formula  space group  theory  bulk modulus [GPa]
Rb2LiGdH6  Fm-3m  r2SCAN  20